{"compound": "V2NiRh9", "space_group": "P4/mmm, tetragonal", "method": "r2SCAN", "Ni quadrupolar coupling constant CQ (absolute value) [MHz]": 7.93, "maximum nickel nuclear quadrupole resonance (NQR) frequency [MHz]": 4.01}
{"compound": "Y2Rh3Zn", "space_group": "R-3m, rhombohedral", "method": "r2SCAN", "Zn quadrupolar coupling constant CQ (absolute value) [MHz]": 17.1, "maximum zinc nuclear quadrupole resonance (NQR) frequency [MHz]": 5.13}
{"compound": "ThPuS4", "space_group": "P4/mmm, tetragonal", "method": "r2SCAN", "S quadrupolar coupling constant CQ (absolute value) [MHz]": 3.82, "maximum sulfur nuclear quadrupole resonance (NQR) frequency [MHz]": 1.95}
{"compound": "Pt7Ge2B2", "space_group": "Cmmm, orthorhombic", "method": "r2SCAN", "B quadrupolar coupling constant CQ (absolute value) [MHz]": 0.287, "maximum boron nuclear quadrupole resonance (NQR) frequency [MHz]": 0.149}
{"compound": "MgTiTa", "space_group": "P4/nmm", "method": "r2SCAN", "Ti quadrupolar coupling constant CQ (absolute value) [MHz]": 7.38, "maximum titanium nuclear quadrupole resonance (NQR) frequency [MHz]": 1.58, "Ta-site Vzz [×10²¹ V/m²]": 12.3, "η of the EFG at Ta": 0.00, "Ta quadrupolar coupling constant CQ (absolute value) [MHz]": 940, "maximum tantalum nuclear quadrupole resonance (NQR) frequency [MHz]": 201}
{"compound": "Sr4BiAsN", "space_group": "Cmcm, orthorhombic", "method": "r2SCAN+rVV10", "As quadrupolar coupling constant CQ (absolute value) [MHz]": 15.9, "maximum arsenic nuclear quadrupole resonance (NQR) frequency [MHz]": 8.03, "N-site Vzz [×10²¹ V/m²]": 0.40, "η of the EFG at N": 0.05, "N quadrupolar coupling constant CQ (absolute value) [MHz]": 0.198, "maximum nitrogen nuclear quadrupole resonance (NQR) frequency [MHz]": 0.151}
{"compound": "Zr2CrRh", "space_group": "P4/mmm, tetragonal", "method": "r2SCAN", "Cr quadrupolar coupling constant CQ (absolute value) [MHz]": 8.29, "maximum chromium nuclear quadrupole resonance (NQR) frequency [MHz]": 4.15, "Rh-site Vzz [×10²¹ V/m²]": -5.04, "η of the EFG at Rh": 0.00}
{"compound": "bismuth arsenate", "space_group": "I41/amd, tetragonal", "method": "r2SCAN", "As quadrupolar coupling constant CQ (absolute value) [MHz]": 30.3, "maximum arsenic nuclear quadrupole resonance (NQR) frequency [MHz]": 15.2, "O-site Vzz [×10²¹ V/m²]": 13.2, "η of the EFG at O": 0.30, "O quadrupolar coupling constant CQ (absolute value) [MHz]": 8.18, "maximum oxygen nuclear quadrupole resonance (NQR) frequency [MHz]": 2.41}